Formula & Space group & Case & Method & Remark & Result \\
\hline
MgPbF$_6$ & R$\bar{3}$ & - & r²SCAN & - & lowest optical phonon at the zone centre (negative if imaginary) 123.3 cm⁻¹ \\
Zr$_3$S$_5$Se & R3 & - & r2SCAN+D3(BJ) & - & energy of formation -1.83 eV/atom \\
ordered W$_{0.5}$Mo$_{0.5}$Ge$_{0.75}$Si$_{1.25}$ & P4mm & - & SevenNet-l3i5 (machine-learned potential) & - & lowest optical phonon at the zone centre (negative if imaginary) 70.68 cm⁻¹ \\
BaZn2AgGa & I4mm & - & HSE06 & - & volume 23.3 Å³/atom \\
ordered Sr$_{0.75}$Ca$_{0.25}$F$_2$ & I4/mmm & - & HSE06 & - & lattice constant a 5.729 Å; lattice constant c 11.45 Å; density 4.022 g/cm³; mean distance to the nearest neighbour 2.438 Å \\
TiMnRhGe & F$\bar{4}$3m & - & HSEsol & - & calculated smallest direct gap 1.460 eV; hole mass (harmonic mean over directions) 0.345 m_e; shear modulus (Hill average) 142.8 GPa; Young's modulus (Hill average) 358.6 GPa; elastic constant C11 423.7 GPa; elastic constant C12 154.7 GPa \\
ordered AlP$_{0.5}$As$_{0.5}$ & P$\bar{4}$m2 & under 2 GPa pressure & GGA-PBEsol & - & volume 21.2 Å³/atom \\
BaSr3Mg2As4 & Cm & on the lattice of BaSr3Mg2P4 & GGA-PBEsol & doubtful & static permittivity 14.9 \\
YPt$_2$Cu & I4/mmm & - & HSE06 & - & calculated band gap 0.00 eV \\
Au$_2$Pd$_2$SnSb & I4mm & - & GGA-PBEsol & - & density of states within about 0.2 eV of the Fermi level 0.460 states/eV per atom; shear modulus (Hill average) 26.25 GPa; Young's modulus (Hill average) 73.62 GPa; elastic constant C11 151.8 GPa; elastic constant C12 93.27 GPa; elastic constant C13 112.9 GPa \\
ordered ZnAl$_{0.5}$In$_{1.5}$O$_4$ & R$\bar{3}$m & - & LDA & doubtful: it includes the strain energy of another functional's geometry & energy of mixing from ZnAl2O4 and ZnIn2O4 in the Fd-3m structure 50.76 meV/atom \\
A15 Cr$_3$Si & - & -3.6% (110) biaxial strain & HSE06 & without LO-TO splitting & top optical phonon 503 cm-1 \\
ordered Ba$_{0.75}$Sr$_{0.25}$HfO$_3$ & Amm2 & - & r²SCAN & - & lowest optical phonon at the zone centre (negative if imaginary) 32.97 cm⁻¹; mean electronic relative permittivity 4.274; long-wavelength refractive index (mean over directions) 2.067 \\
NiSi$_2$P$_3$ & Imm2 & - & GGA-PBEsol & - & phonon-limited resistivity at 300 K 33.2 μΩ cm \\
TiIn6 & Fm-3m & on the lattice of ZrIn6 & LDA & - & density of states within about 0.2 eV of the Fermi level 0.628 states/eV per atom \\
CaGeP$_2$O$_8$ & C2/m & - & B1WC & - & calculated smallest direct gap 6.094 eV \\